Computed values

With rev-vdW-DF2, we obtain for SiIOCH(CH2N(CH3)2)(CH3)* → SiOCH(CH2N(CH3)2)(CH3)* + I* on the Ni/Si-terminated NiSi(111) surface (remark: not checked against measurements) a reaction energy for separately adsorbed reactants and products of -1.05 eV. Calculations on electron-impact ion-pair formation from gas-phase C2F3 giving C2F2⁺ and F⁻ (parent molecule: trifluorovinyl radical) with CCSD(T)//ωB97X-D3(BJ) (remark: not checked against measurements) yield a 0 K thermochemical threshold energy of 10.90 eV. Calculations on Li on Co's site in CoSi2 (Fm-3m) (rich limits set by the pure elements or spontaneous vacancies, ignoring other compounds) with PBEsol on r2SCAN geometries (remark: not checked against measurements) yield a dissolution energy of Li from bulk Li (Co-rich) of 2.49 eV and a dissolution energy of Li from bulk Li (Si-rich) of 0.75 eV. With TASK, we obtain for interstitial H near the interface of SiO2 on Si(001) (model 2) (0.1 Å into the Si from interface 2, bonded to 2 Si at charge +1, bonded to 1 Si at charge -1) (remark: one site in one model; the same calculation in HSE06 missed its lab check) a (+1/0) charge transition level above the Si VBM of 0.34 eV. With scalar-relativistic MP2, we obtain for a pair of neutral As and Cd atoms in vacuum (lowest electronic state found, relative to the separated-atom limit) (remark: not checked against measurements) an interatomic potential at 1.4 Å of 29.06 eV, an interatomic potential at 1.5 Å of 18.90 eV, an interatomic potential at 1.6 Å of 12.31 eV, an interatomic potential at 1.8 Å of 5.193 eV, an interatomic potential at 2 Å of 2.250 eV and an interatomic potential at 2.2 Å of 0.917 eV. Calculations on a surface Ru atom (bonded to 9 Ru, and to Cl and Hf of the adsorbate; 0.1 Å above the adsorbate-free surface's top heavy atom; one of 2 alike) beside the adsorbed product of the step HfCl4 → HfCl3* + Cl* on adsorbate-free Ru (0001) facet (at a coverage of 0.99/nm²) with r2SCAN ΔSCF on r2SCAN+rVV10 geometries (remark: its lab check passed, but had no case like this; the product may have lower forms) yield a Ru 3d5/2 core-level binding energy relative to E_F (calibrated against one experimental peak) of 279.72 eV, a ΔBE(Ru 3d5/2) vs. the substrate peak of -0.27 eV, an initial-state contribution to the Ru 3d5/2 core-level shift relative to the substrate peak of -0.23 eV and a Ru 3d5/2 final-state shift vs. the substrate line of -0.04 eV. With rev-vdW-DF2, we obtain for cod adsorbed on Pt(111) (cod: 1,5-cyclooctadiene) (remark: this method missed its lab check on binding energies) an adsorption free energy in the harmonic approximation at 200 °C and 10 Pa of -0.73 eV, an adsorption free energy in the harmonic approximation at 300 °C and 10 Pa of -0.42 eV and an adsorption free energy in the harmonic approximation at 400 °C and 10 Pa of -0.11 eV. With r²SCAN, we obtain for nitrogen at an interstitial site in diamond cubic Si (charge +1, C2v symmetry, local vibrational mode: the 2nd highest of 2) an isotopic shift in harmonic frequency on replacing the defect's ¹⁴N with ¹⁵N of -21.7 1/cm.